Calculated properties

## V_O with added H near the a-HfO₂/a-In₂O₃ interface, a-HfO₂ side of interface 1, d = 2.0 Å
HISS results
remark: one site in one model; one charge is only metastable; the passivant doesn't stay bonded at the defect; the same calculation in HSE06 missed its lab check
+3/+1 trap level above the valence band edge of amorphous In₂O₃: 3.60 eV